First-principles data

hydroxylated α-cristobalite SiO₂(101) (single silanols, 4.9 OH/nm²), band of the Si-O stretch of OH bonded to Si (mixed with the bend of OH bonded to Si; motion of the slab's own bonds; the higher in wavenumber of 2 such; one mode per cell) at the reacting site before the step O-SiMe3* + SiH2(NEt2)2 → O-SiH2(NEt2)* + SiMe3(NEt2) (earlier: SiMe3(NMe2) binds at O-H and loses NMe2 as HNMe2), 1.6 nm² cell by rev-vdW-DF2 => mean internuclear distance r of the bonds taking part in the stretch 1.645 Å